Computed values

crystal, system, method, remark, vacuum-aligned lowest empty level of the slab after reaction and purge of any gaseous product [eV]
α-cristobalite SiO2(101) with 4.9 single silanols per nm², "reaction La-O-H* + Zr(NMe2)4 → La-O-Zr(NMe2)3* + HNMe2 (next cycle's ligand exchange; following O-H* + LaCp3 → O-La(C5H5)2* + CpH and then O-La(C5H5)2* + H2O → O-La(C5H5)(OH)* + CpH and then O-La(C5H5)(OH)* + H2O → O-La(OH)2* + CpH; the grafted La is bonded to two O and two OH of the surface), 1.63 nm² cell", HSE06-D3(BJ)//r2SCAN+rVV10, the starting surface has a lower form, -0.94